DFT results

Q: What does LDA give for a sheet of 1T-HfSe2 in P-3m1 (1 layer)?
A: The electron affinity is 5.27 eV.

Q: What does SevenNet-0 (machine-learned potential) give for a (11-20) slab of Fe1 Ni1 Pt1 in P3m1, #156 (t_film = 4.0 Å)?
A: The surface energy is 1.87 J/m².

Q: What does PET-MAD-S 1.6 (machine-learned potential) give for Ge2 Mo1 Nb1 Si6 W2 in Pm, #6?
A: The shear modulus (Hill average) is 156.7 GPa, the Young's modulus (Hill average) is 363.5 GPa, the highest zone-centre vibration of the computed cell is 417.4 cm⁻¹ and the energy of mixing from WMoGeSi3 and WNbGeSi3 in the Pm structure is 5.645 meV/atom.

Task: estimate the PBEsol result for a (11-20) slab of B1 In1 Sb2 in P3m1, #156 (t_film = 6.1 Å) (remark: doubtful).
Answer: work function 3.92 eV

Task: estimate the PBE result for a (010) slab of N5 Sc3 Y2 in Immm, #71 (t_film = 7.0 Å).
Answer: calculated band gap 0.23 eV

Task: estimate the PBEsol result for a (001) slab of FeB-type titanium monosilicide (t_film = 9.9 Å).
Answer: surface energy 2.70 J/m²

Task: estimate the LDA result for the (100) surface of Fe3Co in Pmma (4.0 Å film).
Answer: net magnetic moment 2.40 μB per atom

Q: What does LDA give for a (100) slab of MnP-type nickel monosilicide (t_film = 5.1 Å)?
A: The density of states at the Fermi level is 0.774 states/eV per atom.

Task: estimate the WC result for a (110) slab of cubic gallium mononitride (t_film = 11.3 Å).
Answer: ionization potential 5.73 eV
Experiment gives GaN (P63mc) an ionisation energy of 7.5 eV (p-type; sum of electron affinity and band gap).

Q: What does PBE0 give for neutral antisite Si on the Ge sublattice (site 1 of 5) in ordered Si0.5Ge2.5N4 in Pm, #6 (28-atom host supercell)?
A: The calculated widest gap near the Fermi level is 4.874 eV and the calculated gap between filled and empty levels is 4.874 eV.

Task: estimate the LDA result for Cd2 Mn3 Te6 Zn1 in P312, #149 (remark: not the ground state; doubtful: it includes the strain energy of another functional's geometry).
Answer: formation energy 0.14 eV per atom

Q: What does HSE06 give for neutral antisite Zr on the Hf sublattice in ordered Hf0.5Zr0.5O2 in Pmmn, #59 (48-atom host supercell)?
A: The calculated widest gap near the Fermi level is 5.819 eV and the calculated gap between filled and empty levels is 5.819 eV.

Task: estimate the PBE0@PBE result for F12 O1 Rb2 Zr3 in R-3m, #166.
Answer: calculated widest gap near the Fermi level 8.791 eV and calculated gap between filled and empty levels 8.791 eV

Q: What does PBE give for a two-dimensional (2D) nanosheet of ordered PtSe1.25S0.75 (remark: doubtful: the cell and its end members may not have kept one structure)?
A: The energy of mixing from PtS2 and PtSe2 as such sheets is 5.080 meV/atom.

Q: What does HSE06@PBE give for a (010) slab of ordered Cs0.5Rb0.5AuSe (around 11 Å in thickness, indices relative to the ordered structure's axes)?
A: The electron affinity is 2.24 eV.

Task: estimate the PET-OMat-S (machine-learned potential) result for a (11-20) slab of ordered NaCl0.8Br0.2 in R-3m, #166 (t_film = 6.0 Å).
Answer: surface energy 0.31 J/m²